Computed values

Formula; System; Functional; Shortest N-C bond length between adsorbate and surface [angstrom]
atomic N adsorbed on a free sheet of graphene; 0.77 adsorbates per nm²; r²SCAN+rVV10; 1.46